diamond cubic Si (Fd-3m, no. 227), complex formed by interstitial N and interstitial O ($\mathrm{N_{i}}$–$\mathrm{O_{i}}$), charge -1; DFT-r2SCAN (remark: such values missed their lab check; one k-point can split like atoms by about 0.3 eV; the frozen core may make Si's shifts 10 to 20% too large); initial-state Si 2p core-level binding-energy shift relative to the perfect crystal, averaged over 2 atoms 4.1 Å from the defect center -0.35 eV; initial-state Si 2p core-level binding-energy shift relative to the perfect crystal, averaged over 2 atoms 4.2 Å from the defect center -0.42 eV; initial-state Si 2p BE shift vs. pristine bulk (one atom, 4.5 Å from defect center) -0.12 eV; initial-state Si 2p BE shift vs. pristine bulk (one atom, 4.7 Å from defect center) -0.14 eV